With SCAN, we obtain for the (110) surface plane of chalcopyrite SnZnAs2 (d_slab = 10.3 Å) an electron affinity of 4.6 eV.